Computed values

- clean Ru(0001), reaction HfCp2Me2 → C12H15Hf* + H* (by C-H scission; HfCp2Me2 = bis(cyclopentadienyl)dimethylhafnium), cell footprint 1.01 nm², gas pressure set to 10 Pa: transition-state theory on optB88-vdW//r2SCAN+rVV10 (remark: r2SCAN+rVV10 missed its lab check on sticking probabilities; a lower path may exist; assumes that the H is carried off; with estimated vibrations) log10 of the site-normalised net rate (s⁻¹) at 150 °C, parallel reactions not considered 4.1, log10 of the site-normalised net rate (s⁻¹) at 250 °C, parallel reactions not considered 4.1, log10 of the site-normalised net rate (s⁻¹) at 350 °C, parallel reactions not considered 4.1, log10 of the site-normalised net rate (s⁻¹) at 450 °C, parallel reactions not considered 4.0
- HfCl$_{4}$ adsorbed on β-Si$_{3}$N$_{4}$(0001) bearing 6.0 Si–H bonds and 6.0 NH groups per nm², intact molecule, surface coverage 0.67 nm^-2: r2SCAN+rVV10 (remark: not checked against measurements) adsorption energy (negative if bound) -0.66 eV
- amorphous Al2O3 with 7.2 OH per nm², reaction Ta(NMe2)5 → Ta(NMe2)4* + NMe2* (Ta(NMe2)5 = pentakis(dimethylamido)tantalum), 1.11 nm² cell: rev-vdW-DF2//r2SCAN+rVV10 (remark: not checked against measurements; one patch of a glass that a learned potential made; other bonds change too; the slab has a lower form) reaction energy before product desorption, relative to the separated reactants, with the surface annealed -1.74 eV
- Ti(CH$_{3}$)Cl$_{2}$* + AlH$_{3}$Cl* → TiH(CH$_{3}$)Cl$_{2}$* + AlH$_{2}$Cl* step on the (110) surface of Al$_{3}$Ti with Al termination: harmonic transition-state theory on RPBE//rev-vdW-DF2 log10 k$_{fwd}$ (s⁻¹ per site, unit coverages) at 200 °C 9.6, log10 k$_{fwd}$ (s⁻¹ per site, unit coverages) at 300 °C 10.2, log10 k$_{fwd}$ (s⁻¹ per site, unit coverages) at 400 °C 10.6, common logarithm of the rate constant of the back reaction in s⁻¹ per site, at 300 °C and unit coverages 6.3
- a bilayer of MoSSe (Se-Mo-S from the bottom) on WSe2 in AbA CbC stacking, sites lettered from the bottom, anions in capitals, strained to a common lattice: HSE06 on r2SCAN+rVV10 geometries (remark: not checked against measurements) valence band maximum at the K point with respect to the top-surface vacuum level -6.232 eV, projected weight of the highest-energy valence band state on layer 1 from the bottom 100 %, projected weight of the highest-energy valence band state on layer 2 from the bottom 0.00 %, CB edge position (K point) vs. top vacuum level -4.590 eV, share of the CBM partial charge density in layer 1 from the bottom 0.00 %, share of the CBM partial charge density in layer 2 from the bottom 100 %
- titanium at the coincidence-lattice interface of molybdenum (110) with the (0001) face of β-phase Si$_{3}$N$_{4}$, solute coverage 1 atom per 1.05 nm², 15:2 coincidence cell, 19.5° rotation, Si$_{3}$N$_{4}$ strained 3.6% and 1.5%: r2SCAN (remark: this method missed its lab check; an idealized interface, with no sites tried inside the Si3N4; includes a transfer of charge that parted faces wouldn't have) solute-induced change in the work of separation per solute atom in the Rice-Wang model, solute on the Si$_{3}$N$_{4}$ side after fracture (negative = embrittling) -0.03 eV, ΔW$_{sep}$/A, solute on the Si$_{3}$N$_{4}$ fracture surface 0.00 J/m²
- Ir(acac)(CO)2 adsorbed on Si-terminated IrSi(011) (axes b < a < c), acac: acetylacetonate: optB88-vdW//rev-vdW-DF2 (remark: the same calculation in rev-vdW-DF2 missed its lab check) adsorption energy E$_{ads}$ (negative = bound) -2.64 eV, E$_{f}$ (vs. Ir(s), CH$_{4}$(g), H$_{2}$O(g), H$_{2}$(g)) 6.67 eV
- Al8Mo3 (space group C2/m), antisite disorder, long-range order parameter 0.01, where 1 is ordered and 0 random: PBEsol (remark: a cell changed shape, which a film might not allow) typical nearest-neighbour Mo–Mo separation 2.67 Å, typical nearest-neighbor distance from Mo to Al 2.68 Å, typical nearest-neighbour Al–Al separation 2.70 Å
- polar Pca2₁ phase of HfO$_{2}$ with 6.25 cat.% Gd and F on 3.12% of anion sites, fully relaxed, single Hf$_{30}$Gd$_{2}$O$_{62}$F$_{2}$ SQS: r2SCAN+rVV10 CN_eff(Gd) 6.8, average length of bonds to Gd 2.282 Å, CN_eff(Hf) 6.7, average length of bonds to Hf 2.132 Å, CN_eff(O) 3.4, average length of bonds to O 2.135 Å
- otherwise H-passivated Si(001)-2×1 surface, reaction Cl* + H* → HCl(g) (recombinative desorption) with one atom from each of two neighbouring top atoms that aren't dimerised (GeH-Cl and GeH-H), surface supercell of 2.36 nm²: transition-state theory on ωB97M-V//r2SCAN+rVV10 (remark: r2SCAN+rVV10 missed its lab check on barriers; a higher saddle may lie on the way; a lower path may exist; the surface rearranged as it relaxed) log10 of k in 1/s for the activated step at a temperature of 400 °C -1.1, log10 of k in 1/s for the activated step at a temperature of 600 °C 2.1, log10 of k in 1/s for the activated step at a temperature of 800 °C 4.2, log10 of k in 1/s for the activated step at a temperature of 1000 °C 5.6
- γ-indium monoselenide (space group R3m), Sn substituting for Se ($\mathrm{Sn_{Se}}$), site 3a, first coordination shell 3 × In, average site–In distance 2.65 Å: HSE06 emission linewidth at room temperature for hole capture by the -1 charge state 0.24 eV
- reaction of aqueous RuO(O$_{2}$)(OH)$_{2}$(H$_{2}$O) with H$_{2}$O$_{2}$ to form RuO(HO$_{2}$)(O$_{2}$)(OH)(H$_{2}$O)$_{2}$, ligand, in any protonation state: peroxide: ωB97M-V/SMD//B3LYP-D4 with 12 explicit outer waters (remark: not checked against measurements, and ωB97M-V/SMD's mean absolute error on binding constants is 1.8 log units; a ligand is largely a radical, so the oxidation state is only formal) log_10 K (25 °C) 1.6, standard Gibbs energy of reaction (Δ$_{r}$G°) at 25 °C -8.9 kJ/mol
- wurtzite AlN with 12.5% Sr and 12.5% Zr on the cation sublattice, fully relaxed, single Al$_{36}$Sr$_{6}$Zr$_{6}$N$_{48}$ SQS: r2SCAN+rVV10 CN_eff(Al) 3.9, average length of bonds to Al 1.910 Å, CN_eff(Zr) 4.0, average length of bonds to Zr 2.076 Å, CN_eff(Sr) 4.1, average length of bonds to Sr 2.397 Å
- the transition state of the gas-phase ligand exchange Mo(CH2CHCH2)Cp(CO)2 + AlH3 → MoH(CH2CHCH2)(CO)2 + AlH2Cp, singlet path, step 1 of 2: ωB97X-D3(BJ) scissile Mo–C bond distance 2.36 Å, Mo–C Mayer BO (bond cleaved in the reaction) 1.35, scissile Al–H bond distance 1.59 Å, Al–H Mayer BO (bond cleaved in the reaction) 0.74, Mo–H distance (bond formed in the reaction) 2.32 Å, Mayer bond order of the new Mo–H bond made by the reaction 0.18
- amorphous In-Ga-Zn-O (In:Ga:Zn = 3:2:1), O atom (bonded to 2 In and 1 Ga at 1.87 to 2.21 Å), quenched, defect-free, sample ID 2: HSE06 on r2SCAN geometries (remark: such values missed their lab check; a learned potential made the glass) ¹⁷O quadrupole coupling C_Q (eQV_zz/h) 4.03 MHz
- Mn/1H-MoSe$_{2}$ free-standing monolayer with one Se2 double vacancy, both Se atoms of a column removed (one Mn atom): rev-vdW-DF2 on r2SCAN+rVV10 geometries (remark: the same calculation in r2SCAN+rVV10 missed its lab check) binding strength at the deepest site, measured from the isolated atom (positive if bound) 2.96 eV, energy relative to an adatom on the pristine sheet at its deepest site -2.34 eV